When the (001) surface of Sc5GaS4 (I4/m) is calculated with RPBE, the RPBE molecular adsorption energy of NH3 is -0.60 eV. When the (100) surface of Sc2CO (I41/amd) is calculated with RPBE, the RPBE molecular adsorption energy of NH3 is -0.46 eV. We ran RPBE on a (01-15) slab of rhombohedral Mg2Y2Si2Te (#166) and found that its RPBE molecular adsorption energy of NH3 is -0.80 eV. We ran RPBE on a (010) slab of orthorhombic Nb2ZrC3 (#71) and found that its RPBE molecular adsorption energy of NH3 is -0.52 eV.